{"formula": "RuAl(110) with 1.0 F per nm² on the terrace", "case": "etch step *RuF3 + *F → RuF4(g) (the Ru is an adatom, and takes F from the terrace), 1.00 nm^2 surface supercell", "xc": "RPBE//r²SCAN+rVV10", "remark": "not checked against measurements; its electronic state is in doubt; r2SCAN+rVV10's magnetism here may be an artefact", "ΔE to the adsorbed final state, prior to desorption [eV]": 0.92, "reaction energy, final state the adsorbed product in its most stable form found [eV]": 0.62}
{"formula": "Al/W(110), single adatom at a close-packed step", "xc": "transition-state theory on PBEsol with r²SCAN+rVV10's prefactor", "remark": "the same calculation in r2SCAN+rVV10 missed its lab check on barriers", "on-terrace surface-diffusion hopping rate per path at 25 °C [s⁻¹]": 910, "on-terrace surface-diffusion hopping rate per path at 100 °C [s⁻¹]": 82000, "on-terrace surface-diffusion hopping rate per path at 250 °C [s⁻¹]": 1.4e+07, "on-terrace surface-diffusion hopping rate per path at 400 °C [s⁻¹]": 2.4e+08}